Calculated properties

We ran HSEsol on a 2D form of CoCl2 (+2% uniaxial strain in its plane, at right angles to a shortest lattice vector, other dimensions held) and found that its electron affinity χ is 4.20 eV. When MnFeGe (space group P63/mmc) (+4.5% shear strain between [1-100] and [0001]) is calculated with PBEsol, the net magnetization is 0.90 μ_B/atom. We ran PBEsol on WSiC2 (space group P63mc) (-1.5% uniaxial strain along [0001]) and found that its density of states within about 0.2 eV of the Fermi energy is 0.475 states/eV per atom. When HgS (space group P63mc) (+2.25% biaxial strain in the (0001) plane) is calculated with WC, the lowest optical phonon frequency at Γ (imaginary shown as negative) is 21.22 cm⁻¹. We ran LDA on VSnSSe3 (space group P3m1) (remark: doubtful: it includes the strain energy of another functional's geometry) and found that its formation energy from the elements is -0.46 eV atom⁻¹. When Li6CdIn5 (space group P3m1) (-2.4% biaxial strain in the (0001) plane, other dimensions held) is calculated with MACE-MPA-0 (machine-learned potential), the strain energy is 7.081 meV per atom and the average in-plane stress (tensile positive) is -2.559 GPa. When IrRhPd2 (space group C2/m) (-1% uniaxial strain along [001]) is calculated with MACE-MPA-0 (machine-learned potential), the strain energy is 1.417 meV per atom and the uniaxial stress (tension positive) is -3.101 GPa. We ran MACE-MPA-0+D3(BJ) (machine-learned potential) on In3GaSe2S2 (space group P3m1) (+1.5% biaxial strain in the (0001) plane) and found that its volume per atom is 27.8 A^3/atom.